r²SCAN run on rhombohedral ordered Sn0.25Ge0.75S0.5Se0.5 in R3m, rhombohedral (remark: doubtful: it relaxed to a cell whose proportions differ from the given one's by over 8%) finished: mean electron effective mass = 0.24 electron masses
LDA run on tetragonal ZnIn2SnP4 in I-42m, tetragonal finished: mean electron effective mass = 0.06 electron masses
r²SCAN run on tetragonal MgIn2ZrN4 in I-42m, tetragonal finished: mean electron effective mass = 0.33 electron masses
SCAN+rVV10 run on Na6OSe2 in P-3m1 (remark: doubtful: the cell isn't fully relaxed) finished: mean electron effective mass = 0.25 electron masses